a-Si₀.₄₉₅C₀.₅₀₅:H (7 at.% H, 2.418 g/cm3)
functional: r2SCAN+rVV10
remark: a learned potential made the glass; the glass is under strong stress; this method failed its lab check; its conductivities tend to be low
harmonic (Allen-Feldman) thermal conductivity at 100 K: 0.455 W/(m K)
harmonic (Allen-Feldman) thermal conductivity at 150 K: 0.714 W/(m K)
harmonic (Allen-Feldman) thermal conductivity at 200 K: 0.897 W/(m K)
harmonic (Allen-Feldman) thermal conductivity at 250 K: 1.02 W/(m K)
harmonic (Allen-Feldman) thermal conductivity at 400 K: 1.22 W/(m K)
harmonic (Allen-Feldman) thermal conductivity at 500 K: 1.28 W/(m K)